DFT results

Within r²SCAN, a neutral vacant copper site (next to 2 In and 6 Sn) in AuCuInSn3 [P3m1] (36-atom cell) is found to have an average displacement of first-nearest-neighbor atoms away from the defect site of -0.092 Å and a greatest distance moved by any host atom of 0.116 Å.

A neutral vacant selenium site (site 2 of 2) in CsRbLi2Se2 [P4mm] (48-atom cell) was studied in r²SCAN, where its average displacement of first-nearest-neighbor atoms away from the defect site equals 0.052 Å and its greatest distance moved by any host atom equals 0.094 Å.

A neutral titanium-on-scandium antisite defect in ScTiMn4 [F-43m] (24-atom cell) was studied in r²SCAN (remark: doubtful), where its average displacement of first-nearest-neighbor atoms away from the defect site equals -0.019 Å and its greatest distance moved by any host atom equals 0.021 Å.

Within r²SCAN, a neutral vacant platinum site (next to 6 Au and 6 Pt) in Pt3Au2 [P-3m1] (35-atom cell) is found to have an average displacement of first-nearest-neighbor atoms away from the defect site of -0.046 Å and a greatest distance moved by any host atom of 0.085 Å.

A neutral vacant manganese site (site 1 of 2) in YMnGeO5 [P-1] (32-atom cell) was studied in r²SCAN, where its average displacement of first-nearest-neighbor atoms away from the defect site equals 0.152 Å and its greatest distance moved by any host atom equals 0.356 Å.

A neutral antimony-on-titanium antisite defect (next to 4 Sb and 8 Ti) in Ti5In2Sb [I4/mmm] (32-atom cell) was studied in r²SCAN, where its average displacement of first-nearest-neighbor atoms away from the defect site equals 0.036 Å and its greatest distance moved by any host atom equals 0.161 Å.

A neutral calcium-on-strontium antisite defect in SrCaPd4In2 [P-6m2] (32-atom cell) was studied in r²SCAN, where its average displacement of first-nearest-neighbor atoms away from the defect site equals -0.043 Å and its greatest distance moved by any host atom equals 0.160 Å.

A neutral phosphorus-on-sulfur antisite defect in UPS [P4/nmm] (24-atom cell) was studied in GGA-PBEsol, where its average displacement of first-nearest-neighbor atoms away from the defect site equals -0.009 Å and its greatest distance moved by any host atom equals 0.054 Å.

Within r2SCAN+D3(BJ), a neutral vacant bismuth site in BiN9 [P-1] (40-atom cell) is found to have an average displacement of first-nearest-neighbor atoms away from the defect site of 0.139 Å and a greatest distance moved by any host atom of 0.857 Å.

Within r²SCAN, a neutral Au-on-Ca antisite in CaPdAu [C2/m] (36-atom cell) is found to have an average displacement of first-nearest-neighbor atoms away from the defect site of -0.048 Å and a greatest distance moved by any host atom of 0.402 Å.

Within r²SCAN, a neutral rhodium-on-sodium antisite defect (site 2 of 2) in Na2LiRhCl6 [R3] (30-atom cell) is found to have an average displacement of first-nearest-neighbor atoms away from the defect site of -0.220 Å and a greatest distance moved by any host atom of 0.524 Å.

A neutral strontium-on-antimony antisite defect in SrAu4Sb [F-43m] (24-atom cell) was studied in r²SCAN, where its average displacement of first-nearest-neighbor atoms away from the defect site equals -0.011 Å and its greatest distance moved by any host atom equals 0.108 Å.

A neutral Cu vacancy in ScPd4CuGa2 [P4/mmm] (32-atom cell) was studied in r²SCAN, where its average displacement of first-nearest-neighbor atoms away from the defect site equals -0.019 Å and its greatest distance moved by any host atom equals 0.024 Å.

A neutral vacant arsenic site in KNa2AsS4 [I-42m] (32-atom cell) was studied in r²SCAN, where its average displacement of first-nearest-neighbor atoms away from the defect site equals -0.732 Å and its greatest distance moved by any host atom equals 1.103 Å.

Within r²SCAN, a neutral vacant arsenic site (next to 1 Al and 3 Ga) in Ga2AlAs3 [P2_1] (72-atom cell) is found to have an average displacement of first-nearest-neighbor atoms away from the defect site of -0.205 Å and a greatest distance moved by any host atom of 0.586 Å.

Within r²SCAN, a neutral Ga-on-V antisite in ScV2Ga4 [I4/mmm] (28-atom cell) (remark: doubtful) is found to have an average displacement of first-nearest-neighbor atoms away from the defect site of 0.037 Å and a greatest distance moved by any host atom of 0.065 Å.

Within r²SCAN, a neutral vacant platinum site (7-fold site) in Ca3Pt7Al2 [C2/m] (36-atom cell) is found to have an average displacement of first-nearest-neighbor atoms away from the defect site of -0.012 Å and a greatest distance moved by any host atom of 0.109 Å.

Within rVV10, a neutral vacant tellurium site in AuTeH [P-1] (36-atom cell) is found to have an average displacement of first-nearest-neighbor atoms away from the defect site of -0.115 Å and a greatest distance moved by any host atom of 1.352 Å.

A neutral Sn vacancy in SrSn2Se3 [P-3m1] (24-atom cell) was studied in r²SCAN, where its average displacement of first-nearest-neighbor atoms away from the defect site equals 0.234 Å and its greatest distance moved by any host atom equals 0.322 Å.

A neutral Al-on-Sc antisite (site 2 of 2) in Sc3InAl2N6 [P-3m1] (48-atom cell) was studied in r²SCAN, where its average displacement of first-nearest-neighbor atoms away from the defect site equals -0.089 Å and its greatest distance moved by any host atom equals 0.089 Å.

Within GGA-PBEsol, a neutral vacant aluminum site (site 2 of 3) in In2Al5Sb7 [Imm2] (28-atom cell) is found to have an average displacement of first-nearest-neighbor atoms away from the defect site of -0.379 Å and a greatest distance moved by any host atom of 0.750 Å.

A neutral vacant fluorine site (site 2 of 3) in Sc2InF7 [Cmmm] (30-atom cell) was studied in HSE, where its average displacement of first-nearest-neighbor atoms away from the defect site equals 0.008 Å and its greatest distance moved by any host atom equals 0.376 Å.

A neutral vacant germanium site (site 4 of 5) in Ge5Se2Te3 [Cm] (30-atom cell) was studied in r²SCAN, where its average displacement of first-nearest-neighbor atoms away from the defect site equals 0.015 Å and its greatest distance moved by any host atom equals 0.187 Å.

A neutral cadmium-on-zinc antisite defect (site 2 of 2) in Mg3CdZn2S6 [Cm] (36-atom cell) was studied in r²SCAN, where its average displacement of first-nearest-neighbor atoms away from the defect site equals 0.164 Å and its greatest distance moved by any host atom equals 0.169 Å.